Compound; Symmetry; Case; Functional; Remark; Result
reaction CH4* → CH3* + H* on Al-terminated θ-CuAl2(001) precovered with 4.1 CH3 per nm²; -; surface cell area 1.46 nm²; rev-vdW-DF2; "not checked against measurements; the surface itself rearranges"; ΔEr (each adsorbed species calculated separately) 0.20 eV
a-InGaZnO4; -; "O atom (bonded to 2 In and 2 Zn; 2.59 Å from the defect) at an O vacancy holding two H (charge 0; as two H on metals; the missing O was bonded to 3 In and 1 Zn; nearest metals In at 1.8 Å, Zn at 2.0 Å, In at 2.2 Å, In at 2.6 Å and Ga at 3.5 Å)"; r2SCAN meta-GGA; "not checked against measurements; a learned potential made the glass; includes a lasting rearrangement of the glass; with the core hole its sign may differ"; "initial-state O 1s core-level binding energy shift relative to the O average in the defect-free film 0.25 eV; change in the atom's initial-state O 1s binding energy on introducing the defect -0.04 eV"
the reaction SiH* → H* + Si* on Si-terminated NbSi2(10-12); -; -; harmonic transition-state theory on r2SCAN+rVV10//rev-vdW-DF2; the same calculation in rev-vdW-DF2 missed its lab check on barriers; "log10(k1/s⁻¹), forward step, T = 200 °C 4.4; log10(k1/s⁻¹), forward step, T = 300 °C 6.0; log10(k1/s⁻¹), forward step, T = 400 °C 7.2; log10(k_rev/s⁻¹) at 300 °C, per site at unit coverages 6.1"
single gas-phase pair of neutral Mn and Sb atoms; -; for the lowest-energy unrestricted determinant found; scalar-relativistic r2SCAN; -; "S² expectation value at an internuclear distance of 0.7 Å 2.02; S² expectation value at an internuclear distance of 0.8 Å 2.02; S² expectation value at an internuclear distance of 0.9 Å 2.01; S² expectation value at an internuclear distance of 1 Å 2.02; S² expectation value at an internuclear distance of 1.1 Å 2.04; S² expectation value at an internuclear distance of 1.2 Å 6.01"
zinc-blende BP; -; interstitial carbon atom (C_i), q = +1, 1 unpaired spin, defect density 1e20 cm⁻³, without phonon-carrier scattering; r2SCAN + T-matrix and Boltzmann transport; "this method missed its lab check on dopants that give free carriers; leaves out scattering by the defect's spin or reorientation"; "lattice contribution to the thermal conductivity at 200 K 320 W/m-K; lattice contribution to the thermal conductivity at 400 K 148 W/m-K; lattice contribution to the thermal conductivity at 600 K 104 W/m-K"
α-AlF3(01-12) at its sixfold site; -; ligand transfer F* + HCl → Cl* + HF, which hands Cl to a top Al atom (originally bonded to 6 F), 1.92 nm² cell; ωB97M-V//r2SCAN+rVV10; not checked against measurements; "E_ads before reaction (negative = bound) -0.96 eV; energy of reaction between the separated reactants and the separated products 0.31 eV; reaction energy from the separated reactants to the adsorbed products, before desorption -1.01 eV; ΔE_des of the gaseous product 1.32 eV"
diamond cubic Si; Fd-3m; B on Si's site next to interstitial H, charge 0, C3v symmetry, local vibrational mode: the 2nd highest of 3, 2-fold degenerate; r2SCAN meta-GGA; -; "KE(defect B)/KE(mode) 0.79; largest single-atom fractional contribution to the mode kinetic energy among the 3 Si neighbors 2.07 Å away from the B of the defect 0.07; fraction of the mode's kinetic energy on a Si atom 2.07 Å from the defect's B atom (2nd largest fraction among 3 such atoms) 0.07; squared amplitude of the normalised mass-weighted eigenvector on a Si atom 2.07 Å from the defect B, 3rd largest of 3 such values 0.07"
SrTiO3 perovskite; -; (111) film coherently strained by +0.5% in plane, Cc space group; DD-PBE0 on r2SCAN+rVV10 geometries; "not checked against measurements; its symmetry isn't settled"; theoretical band gap Eg 3.46 eV
vacuum-separated Hf0.5Zr0.5O2 (-111) slab containing 5 cation layers and constructed from the monoclinic structure (space group P21/c); -; alternating Hf and Zr planes, 4 O per surface per 44 Å² cell replaced by 2 F each; r2SCAN+rVV10; not checked against measurements; "effective coordination number (ECoN) of cation layer 1 from the higher-vacuum-level surface 6.6; effective coordination number (ECoN) of cation layer 2 from the higher-vacuum-level surface 6.8; effective coordination number (ECoN) of cation layer 3 from the higher-vacuum-level surface 6.7; effective coordination number (ECoN) of cation layer 4 from the higher-vacuum-level surface 6.7; effective coordination number (ECoN) of cation layer 5 from the higher-vacuum-level surface 6.6"
C6H6 adsorbed on the W(110) surface; -; -; rev-vdW-DF2; this method missed its lab check; "adsorption energy, with more negative values meaning stronger binding -2.53 eV; energy of formation from CH4(g) and H2(g) 3.83 eV"
bare α-Al2O3(0001); -; "C atom (in CH3Al; bonded to 3 H and Al) of reacted AlMe3 (split into CH3Al (on O) and 2 × CH3 (on Al)), coverage 0.73 per nm²"; PBEsol ΔSCF on r2SCAN+rVV10 geometries; "not checked against measurements; other products may be lower"; shift in C 1s binding energy from that of C bonded to 3 H and Al in gaseous trimethylaluminum (TMA) -1.26 eV
wurtzite GaN alloyed with Y at 16.7% of the cation sites; -; (0001) film, 0% biaxial strain, Ga40Y8N48 SQS cell, homogeneous polarization switching via the h-BN-like structure; HSE06 on r2SCAN+rVV10 geometries; not checked against measurements; energy barrier for polarization reversal 445.2 meV per formula unit
near-surface O out-diffusion in C54-TiSi2(111) (Si-terminated); -; axes a < b < c, the most weakly bound atom of an adsorbed layer of 4.4 O atoms/nm² (3 per cell), with the others left on the surface, from its most stable site up to 2.15 Å deep to that on the surface; rev-vdW-DF2 + harmonic transition-state theory; "not checked against measurements; the clean surface is partly reconstructed; metastable, as a structure with a displaced host atom lies lower"; "base-10 logarithm of the rate constant in s⁻¹ at 200 °C 11.6; base-10 logarithm of the rate constant in s⁻¹ at 300 °C 11.9; base-10 logarithm of the rate constant in s⁻¹ at 400 °C 12.0"
Al-terminated γ-TiAl(110) surface with one topmost-layer Al atom replaced by N; -; (hkl) based on the 4-atom cell, N displaced from the site after relaxation; RPBE on rescaled rev-vdW-DF2 geometries; the same calculation in rev-vdW-DF2 missed its lab check on pure metals; "E_subst for N replacing Al, with μ(N) = E(NH3, gas) − (3/2)E(H2, gas) and μ(Al) = E(solid Al) per atom 0.83 eV; segregation energy ΔE_seg referenced to a like site 5.5 Å beneath the surface (negative values favour this site) -0.36 eV"
amorphous In-Ga oxide (In:Ga = 1:5); -; Ga atom (bonded to 5 O at 1.87 to 2.03 Å), defect-free, quenched sample 2; r2SCAN meta-GGA; "such values missed their lab check; a learned potential made the glass"; "⁷¹Ga quadrupolar coupling constant C_Q 9.0 MHz; quadrupolar asymmetry parameter ηQ 0.41"
silicon–carbon bond rupture by HF together with a second HF in water for the SiF3–CH3 cluster representing a low-k organosilicate; -; associative mechanism, 3 additional explicit waters, preformed etchant complex at 1 mol/L; LC-ωPBE-D3(BJ)/SMD//B3LYP-D4; this method missed its lab check; "free energy of activation ΔG_act (25 °C, max. rise from reactants or any prior minimum) 143.7 kJ mol⁻¹; lg(k/s⁻¹) per bond from Eyring theory at 25 °C and c(preassociated etchant) = 1 mol/L -12.4"
the reaction Al(CH3CH(CH2)CH3)Cl2* → AlCl2* + CH3CH(CH2)CH3* on Al/Co-terminated CoAl(110); -; -; harmonic transition-state theory on RPBE//rev-vdW-DF2; no saddle, as the path falls straight to the products; "log10(k1/s⁻¹), forward step, T = 200 °C 10.1; log10(k1/s⁻¹), forward step, T = 300 °C 10.5; log10(k1/s⁻¹), forward step, T = 400 °C 10.8; log10(k_rev/s⁻¹) at 300 °C, per site at unit coverages 7.5; base-10 logarithm of the reactive sticking coefficient at 300 °C -3.2"
PSG with a cation fraction P/(P + Si) of 1/9 (model Si32P4O74); -; reaction P-O + H2 → P-H + H-O of one molecule with one P-O bond, at a representative 1.55 Å P–O bond, attacked P coordinated by 4 O, leaving O by 1 P and 1 Si, P–O–Si angle 145°; r2SCAN on r2SCAN+rVV10 geometries; "barely checked against measurements; the glass is a bond-switching model; probably about 0.2 eV too low, to judge by coupled cluster on molecules; the highest of 2 saddles; the H passes by way of another atom; a higher saddle may lie on the way"; "saddle-point energy (isolated molecule + pristine glass taken as zero) 2.33 eV; Ea (from the molecule's lowest state next to the bond) 2.07 eV"
step from cyclo[C(CHCH)CHCHCHCHCH]* and O* (initial state) to cyclo[C(CHC)CHCHCHCHCH]* and OH* (final state) on the Ru(0001) facet; -; -; harmonic transition-state theory on RPBE//rev-vdW-DF2; -; "log10 of the forward rate constant in site⁻¹ s⁻¹ at 200 °C and unit coverages -1.4; log10 of the forward rate constant in site⁻¹ s⁻¹ at 300 °C and unit coverages 1.2; log10 of the forward rate constant in site⁻¹ s⁻¹ at 400 °C and unit coverages 3.0; log10(k_rev/s⁻¹) at 300 °C, per site at unit coverages 4.6"
gas-phase reaction TeH(NEt2) → TeH + NEt2; -; -; PBE0-D3(BJ); -; "Te-N bond length to the leaving ligand in the reactant 2.016 Å; cumulative Wiberg-Mayer bond order of the leaving ligand to the remaining fragment 0.92; relaxed force constant of the bond that breaks 250 N/m; Σq_Bader over the atoms of the leaving ligand, reactant state -0.41 e; vertical electronic dissociation energy (unrelaxed fragments) 206 kJ mol⁻¹"
4H-SiC (space group P6₃mc) in which As replaces 2.78% of the Si atoms (1.3×10²¹ cm⁻³); -; periodic neutral impurity centers of 3m symmetry, pseudo-cubic site with a first shell of 4 C, pristine r2SCAN lattice vectors, non-SOC calculation; r2SCAN meta-GGA; "the same calculation in HSE06 missed its lab check; another form is close in energy, and other methods may prefer it"; "height of the Fermi level above the valence band top 2.922 eV; electron optical effective mass 0.458 mₑ; unscreened plasma frequency 2.01 eV"
the reaction CHOH* → CH* + OH* on N-terminated ε-TaN(10-11); -; -; rev-vdW-DF2; -; "C–O distance in the transition state, breaking bond 1.69 Å; rigid-slab imaginary frequency at the first-order saddle point, given as a positive number 321 cm-1; q_Bader(ads) at the TS -1.00 e; ZPE correction to the forward barrier -0.04 eV"
amorphous In-Ga-Zn oxide (In:Ga:Zn = 2:1:3); -; "O atom (bonded to 1 In, 1 Ga and 2 Zn; 3.33 Å from the defect) at an O vacancy holding one H (charge +1; as H on metal; the missing O was bonded to 2 In and 1 Zn; nearest metals Zn at 1.8 Å, In at 2.0 Å, In at 2.3 Å, In at 3.3 Å and Zn at 3.5 Å)"; r2SCAN meta-GGA; "such values missed their lab check; a learned potential made the glass"; "¹⁷O QCC (C_Q) -1.42 MHz; quadrupolar asymmetry parameter ηQ 0.55"
a-InGaZnO (In:Ga:Zn = 1:3:2); -; "Ga atom (bonded to 4 O; 3.96 Å from the defect) at an O vacancy holding one H (charge -1; as H on metal; the missing O was bonded to 2 In, 1 Ga and 1 Zn; nearest metals Ga at 1.8 Å, In at 1.9 Å, Zn at 2.6 Å, In at 3.0 Å and Ga at 3.6 Å)"; r2SCAN meta-GGA; "such values missed their lab check; a learned potential made the glass; it may ionize in a larger cell; metals trap two of the electrons, and in HSE06 such forms are almost never as stable as charge +1"; "⁷¹Ga quadrupolar coupling constant C_Q -20.5 MHz; quadrupolar asymmetry parameter ηQ 0.84"
clean Mo(110); -; 1,3-dimethylimidazol-2-ylidene adsorbed, 10 Pa gas pressure, 1.12 nm² cell; transition-state theory on rev-vdW-DF2//r2SCAN+rVV10; this method missed its lab check on desorption; log10 of the fractional coverage of physisorbed or chemisorbed intact molecules in equilibrium with the gas at 250 °C, not counting reactions 0.0
the gas-phase dissociative ionization e⁻ + TiMeF → TiF + CH3⁺ + 2 e⁻; -; -; CCSD(T)//ωB97X-D3(BJ); not checked against measurements; minimum energy thermochemically required for the reaction at 0 K 12.66 eV
CoCl2(10-14) carrying one additional CoCl2 formula unit; -; reaction Co(Me2amd)* + Cl* + H(Me2amd)(g) → Co(Me2amd)2* + HCl(g) (Me2amd = N,N'-dimethylacetamidinate) at the added Co atom (originally bonded to 4 Cl), 1.49 nm² surface cell; HSE06-D3(BJ)//r2SCAN+rVV10; "not checked against measurements; another spin state is close in energy"; ΔE_rxn for the ligand-uptake step 0.33 eV
Nb(110) with 4.9×10¹⁴ cm⁻² Cl adsorbed on the terrace; -; etch step *NbOCl2 + *Cl → NbOCl3(g) (the Nb is an adatom, and takes Cl from the terrace), 1.23 nm² surface cell; r2SCAN+rVV10; the initial surface has a lower form; "zero-point correction to the activation barrier -0.01 eV; zero-point correction to the reaction energy to the separated products -0.01 eV"
β-Si3N4 (0001) facet functionalized with NH2 at 6.0/nm² and NH at 6.0/nm²; -; Cl atom (bonded to Ta) of intact adsorbed TaCl5, at a coverage of 0.67/nm²; r2SCAN+rVV10; a bond of the surface opens; "internuclear distance of the chlorine-tantalum bond 2.36 Å; height z (z = 0 at the top heavy atom of the adsorbate-free surface) 4.4 Å"
aqueous reaction with reactants HF and GeF(OH)2(OSiH3) and products SiH3(OH) and GeF2(OH)2; -; 1 mol dm⁻³ in pure water, undissociated forms, no explicit solvent; ωB97M-V/C-PCM//B3LYP-D4; checked against only a few measurements; change in Gibbs energy on reaction at 25 °C -11.9 kJ mol⁻¹
the reaction SiICH3* → CH3* + SiI* on Si-terminated hexagonal MoSi2(10-11); -; -; harmonic transition-state theory on r2SCAN+rVV10//rev-vdW-DF2; the same calculation in rev-vdW-DF2 missed its lab check on barriers; "log10(k1/s⁻¹), forward step, T = 200 °C -0.7; log10(k1/s⁻¹), forward step, T = 300 °C 1.6; log10(k1/s⁻¹), forward step, T = 400 °C 3.2; log10(k_rev/s⁻¹) at 300 °C, per site at unit coverages -0.4"
F/RhAl(110) (Al–Rh-terminated surface); -; 1.3 F/nm², most stable site; rev-vdW-DF2; has an imaginary mode, so a lower structure may lie near; "F height above the topmost atoms of the clean surface 1.97 Å; nearest F–Al separation 1.71 Å; Bader charge on F -0.85 e"